DFT results

According to r2SCAN, BaCdPt2Ga (I-4m2) has a density of states within about 0.2 eV of the Fermi energy of 0.464 states/eV per atom.

At the HISS level, LaTiPt2Ga (I-4m2) shows a density of states within about 0.2 eV of the Fermi energy of 0.630 states/eV per atom.

At the PBEsol level, CsMnSe2 (I-4m2) shows a density of states within about 0.2 eV of the Fermi energy of 0.520 states/eV per atom, a ⟨vF⟩ of 2.928 10⁵ m/s, a spin polarization near the Fermi level of 99.92 % and a largest local magnetic moment (spin contribution) of 3.632 μB.

At the LDA level, CsCl-type CoSi (Pm-3m) (-2.25% biaxial strain in the (001) plane) shows a density of states within about 0.2 eV of the Fermi energy of 0.758 states/eV per atom, a ⟨vF⟩ of 3.191 10⁵ m/s, a spin polarization near the Fermi level of -19.98 %, a largest local magnetic moment (spin contribution) of 0.324 μB, an E(ε) − E(0) of -2.603 meV atom⁻¹ and an average in-plane stress (tensile positive) of 0.491 GPa.

According to LAK, La2Rh3Ge (R-3m) ((0001) in-plane biaxial strain of -4.5%, no out-of-plane cell relaxation) has a density of states within about 0.2 eV of the Fermi energy of 0.454 states/eV per atom.

According to rVV10, ordered Nb0.4Ta0.6 (C2/m) has a density of states within about 0.2 eV of the Fermi energy of 1.422 states/eV per atom.

According to optB88-vdW, elemental silicon (Si) (Cmcm) has a density of states within about 0.2 eV of the Fermi energy of 0.393 states/eV per atom and a ⟨vF⟩ of 14.41 10⁵ m/s.

According to HSE06, RuIrGe2 (P4/mmm) has a density of states within about 0.2 eV of the Fermi energy of 0.433 states/eV per atom and a ⟨vF⟩ of 5.744 10⁵ m/s.